Simulation summary

ZrCrCSi in R3m was studied in GGA-PBEsol, where its mean atomic volume equals 13 Å3/atom.
trigonal PtSeTe in P3m1 (-1.2% uniaxial deformation along [11-20]) was studied in GGA-PBE, where its mean atomic volume equals 24 Å3/atom.
Within PET-OMAD-S (machine-learned potential), trigonal AsGa6P5 in P3m1 (-1% (0001) biaxial strain) is found to have a mean atomic volume of 20 Å3/atom.
Within SevenNet-0 (machine-learned potential), orthorhombic Nb2O6Zr in Immm is found to have a mean atomic volume of 11 Å3/atom.
Within PBE+U, Ca3FeTa2O9 in C2 is found to have a mean atomic volume of 13 Å3/atom.
Within RPBE, orthorhombic MgSe3Zn2 in Imm2 (+3% uniaxial deformation along [001]) is found to have a mean atomic volume of 26 Å3/atom.
tetragonal ordered BaHf0.5Zr0.5O3 in P4/mmm (+1.5% uniaxial deformation along [001]) was studied in GGA-PBEsol, where its mean atomic volume equals 15 Å3/atom.
orthorhombic AlCoNiPt in Pmmm (+2% uniaxial deformation along [001]) was studied in PET-OMat-S (machine-learned potential), where its mean atomic volume equals 13 Å3/atom.